Calculated properties

| Crystal | Symmetry | System | Theory | Remark | Result |
|---|---|---|---|---|---|
| Ca2Pd7GaP3 | I-4m2 | neutral Pd-on-P antisite (4-fold site), 26-atom cell | WC | - | DOS within ~0.4 eV of EF 0.429 states/eV per atom |
| monoclinic Ti3Fe5RuSi2Ge | Cm | - | HSE06 | - | Voigt–Reuss–Hill shear modulus 175.4 GPa; Young's modulus (Voigt–Reuss–Hill average) 427.9 GPa; mixing energy relative to Ti3Fe5RuSi3 and Ti3Fe5RuGe3 in the Imm2 structure 0.431 meV/atom; VRH Poisson's ratio 0.220; longitudinal wave speed cL in a polycrystal 7.943 km s⁻¹; polycrystalline shear wave velocity 4.761 km s⁻¹ |
| orthorhombic Pd4Ni2Pt3 | Fmm2 | - | PBEsol | - | compression modulus 231 GPa |
| tetragonal V5Se4 | I4/m | substitutional Lu on the vanadium site (12-fold site), 1 of 15 replaced | r2SCAN | - | length of lattice vector a 9.414 angstrom; c 3.328 angstrom; average distance from the impurity site to the 12 nearest atoms 2.780 angstrom; volume change per atom 2.830 % |
| orthorhombic Ta3MoSi2 | Fmm2 | - | PBEsol+DMFT | - | largest screened d-shell local moment in the paramagnetic phase 0.146 μB; largest instantaneous d-shell moment m_inst 1.757 μB; quasiparticle mass renormalization 1.041 |
| orthorhombic CaFe2Al3 | Cmcm | neutral vacant Fe site, relative to the pure elements, supercell of 24 atoms | WC | doubtful: it includes the strain energy of another functional's geometry | defect formation enthalpy ΔHf 1.68 eV |
| tetragonal IrCu2Al3 | P4/mmm | neutral Al antisite on the Cu site, simulation box of 24 atoms | HSE06 | - | DOS within ~0.4 eV of EF 0.255 states/eV per atom |
| Sc7In | Fm-3m | Lu substituting for Sc (next to 2 In and 10 Sc), 1 in 28 | HSE06 | doubtful: the average over energy may be far from the value at the Fermi level itself, and can even change the other way | DOS within ~0.4 eV of EF 0.946 states/eV per atom |
| GdSeO3Cl | Pnma | (010) surface, 7.0 Å film | HSE06 | - | maximum site-projected spin moment 6.920 μB |
| NaGaGeS4 | I-4 | B substituting for Ge, 1 in 4 | WC | - | calculated widest DOS gap near the Fermi level EF 2.525 eV; calculated HOMO-LUMO gap 0.000 eV |
| rhombohedral TaS2H | R3m | - | rev-vdW-DF2 | without LO-TO splitting | highest-frequency Γ mode without LO–TO splitting 1474 cm^-1 |
| trigonal ZrPt2S2Se4 | P3m1 | substitutional As on the S site (next to 3 Pt), As doping level: 12.5% | HSE06+D3(BJ) | - | DOS within ~0.4 eV of EF 0.091 states/eV per atom |
| monoclinic ordered LuCuCoAs0.5P1.5 | C2 | - | SOGGA | doubtful: it includes the strain energy of another functional's geometry | mixing energy relative to LuCuCoP2 and LuCuCoAs2 in the I-4m2 structure 6.753 meV/atom |
| rhombohedral Sc3In2Ga2N7 | R3m | - | HISS | - | calculated widest DOS gap near the Fermi level EF 3.503 eV; calculated HOMO-LUMO gap 3.503 eV |
| trigonal ScTlGeBr6 | P312 | - | PBEsol | - | orientationally averaged effective hole mass (harmonic average) 2.332 mₑ; Voigt–Reuss–Hill shear modulus 6.08 GPa; Young's modulus (Voigt–Reuss–Hill average) 16.27 GPa; C11 34.14 GPa; C12 20.78 GPa |
| tetragonal Pt4Pd4Zn | I4/mmm | (110) surface plane, slab thickness = 11.6 Å | WC | doubtful: it includes the strain energy of another functional's geometry | surface energy 1.92 J m⁻² |
| monoclinic ordered SrHf0.5Ti0.5O3 | C2/m | substitutional vanadium on the Ti site, 1 of 4 replaced | HSE06 | - | length of lattice vector a 9.735 angstrom; b lattice parameter 5.648 angstrom; c 5.668 angstrom; average distance from the impurity site to the 6 nearest atoms 1.936 angstrom; volume change per atom -0.435 % |
| monoclinic PdNi3 | C2/m | - | MEAM (force field) | - | compression modulus 187 GPa |
| tetragonal Mg2Rh | I4/mmm | (110) surface plane, slab thickness = 11.2 Å | PBEsol | doubtful | DOS within ~0.2 eV of EF 0.462 states/eV per atom |
| tetragonal YTi2Ir2 | I4/mmm | (100) surface plane, slab thickness = 8.4 Å | HSE06 | doubtful: it includes the strain energy of another functional's geometry | surface energy 1.88 J m⁻² |
| trigonal LaCuIn | P31m | substitutional Sn on the In site, 1 of 9 replaced | BLYP | - | DOS within ~0.4 eV of EF 0.676 states/eV per atom |
| tetragonal Hf3MoRu2 | P4/mmm | - | PBEsol | without LO-TO splitting | highest-frequency Γ mode without LO–TO splitting 220 cm^-1 |
| CoSb2O6 | P-31m | (11-20) surface, 10.4 Å film | HLE16 | not the ground state | maximum site-projected spin moment 2.648 μB |
| monoclinic CdHg2Se3 | Cc | (010) surface plane, slab thickness = 19.5 Å | r2SCAN | - | surface energy 0.27 J m⁻² |
| tetragonal MgAg2Cu | I-4m2 | - | PET-OMat-S (machine-learned potential) | without LO-TO splitting | highest-frequency Γ mode without LO–TO splitting 241 cm^-1 |
| monoclinic CdZn2Se3 | P2_1/m | two-dimensional structure, 2-layer stack | PET-OMAD-S+D3(BJ) (machine-learned potential) | - | cleaving energy 0.68 J m⁻² |
| tetragonal LaScTiIr2 | I-4m2 | substitutional Zr on the Sc site, 1 of 5 replaced | r2SCAN | - | substitutional energy 0.15 eV |
| triclinic Cu3AgHg2Sn2S4Se4 | P1 | - | r2SCAN | - | mass per unit volume 6.053 g/cm³; average nearest-neighbor distance ⟨dNN⟩ 2.406 angstrom; length of lattice vector a 7.018 angstrom; b lattice parameter 7.100 angstrom; c 8.027 angstrom; mean separation ⟨d⟩ between copper and its 4 closest neighbors 2.383 angstrom |
| hexagonal Mg6In2Ga | P-62m | (10-10) surface plane, slab thickness = 20.8 Å | PBEsol | - | calculated bandgap 0.00 eV |
| triclinic Hf4Zr10Ta2ON15 | P1 | - | PBEsol | - | DOS within ~0.4 eV of EF 0.285 states/eV per atom |
| trigonal Zr4CN3 | P-3m1 | - | PBEsol | - | compression modulus 253 GPa |
| CsAu3S2 | P-3m1 | neutral Au-on-S antisite, 36-atom cell, from the pure elements | r2SCAN | - | defect formation enthalpy ΔHf 2.57 eV |